formula	symmetry	case	method	remark	result
Mn5 Si1	Cmmm	-	PET-OMat-S (machine-learned potential)	-	average volume per atom 11 Å³/atom
In4BP5	R3m	-	MS1	-	E_form 0.0 eV atom⁻¹
Ga1 In3 N7 Sc3	R3m	+0.5% biaxial strain in the (0001) plane	DFT (PBEsol)	-	frequency of the lowest Γ-point optical mode (negative values denote imaginary frequencies) 65.01 cm⁻¹
CsMg4SbBi2	P4/mmm	-	SevenNet-l3i5 (machine-learned potential)	-	E_form -0.4 eV atom⁻¹
Al3 Cu1 Ga1 In1 O8	R3m	-1.5% biaxial strain in the (0001) plane	HSE06 hybrid DFT	-	calculated energy gap 1.6 eV
Au1 In2 Pd1	P4/mmm	on the lattice of PdNiIn2	r2SCAN meta-GGA	-	ρλ figure of merit for basal-plane transport 10.31 10⁻¹⁶ Ω m²; c-axis resistivity–mean free path product 10.85 10⁻¹⁶ Ω m²
Br1 Cl2 K1	R3̄m	+3% shear strain between [1-100] and [0001]	r2SCAN meta-GGA	-	E(ε) − E(0) -0.040 meV per atom; tangential stress -0.012 GPa
Mo2 S8 Sn1 W1	P6̄m2	-	HISS	-	calculated Eg^dir 1.466 eV
PoSe2	C2/m	-	DFT-LDA	doubtful: it relaxed to a cell whose proportions differ from the given one's by over 8%	shear modulus (VRH average) 24.63 GPa; Young's modulus (Voigt–Reuss–Hill average) 62.64 GPa; Poisson's ratio (Voigt–Reuss–Hill average) 0.272
As3 Hf2 Pb1	P4̄m2	-	HISS	-	average volume per atom 21 Å³/atom
F1 H3 K2 Mg1	Immm	-	DFT (PBEsol)	-	static εr 8
ordered TiS₀.₅Se₁.₅	P1̄	-	r2SCAN+rVV10	-	average volume per atom 22 Å³/atom
Ir1 P1 S1	P2₁3	+3.6% uniaxial strain along [001]	HSE03	-	calculated energy gap 2.5 eV
ordered RbNa₀.₅Li₀.₅Te	P4̄m2	-	r2SCAN-L	-	E_form -1.2 eV atom⁻¹
Br2 Cl1 K1	R3̄m	-	mTASK	-	CBM effective mass 1.65 m_0
Al2 Co3 Ti1	P4/mmm	-	MS1	-	N(E) within ~0.2 eV of EF 0.410 states/eV per atom; spin polarisation of the electronic states near the Fermi level 63.27 %; max. atomic spin moment ms 0.758 μ_B